Calculated properties

formula; symmetry; case; functional; lowest q = 0 optical phonon frequency ν_opt (minus sign if imaginary) [1/cm]
Ta3Nb4N7; I4mm; -; PET-OMat-S (machine-learned potential); 42.05
Mo₂WTaS₈; #25; -; GFN1-xTB (tight binding); 21.39
hexagonal diamond Si; P63/mmc; +1% biaxial strain in the (10-10) plane; SCC-DFTB (tight binding); 127.2
aluminum phosphate (AlPO₄); #82; ε_biax = -2.25% in the (001) plane; PBEsol; 129.4
ordered Ge₀.₁₂₅Si₀.₈₇₅; #8; under 0.5 GPa pressure; PET-MAD-S 1.6 (machine-learned potential); 102.1
MgAgAs-type NiLuSb; -; -; PBEsol; 161.4
SnNa₂MgSe₄; #12; -; PET-OMAD-S (machine-learned potential); 71.61
Cu₂Sc; #191; under 3 GPa pressure; PBEsol; 107.6
2H-AgInO2; P63/mmc; -2% biaxial strain in the (0001) plane; PET-OMAD-S+D3(BJ) (machine-learned potential); 22.27
K₂SbNbO₆; #25; -; PBEsol; -103.5
L10 MnGa; P4/mmm; at 6 GPa; r2SCAN; 203.6
hexagonal indium nitride; -; under 4.5 GPa pressure; PET-MAD-S 1.6 (machine-learned potential); 85.52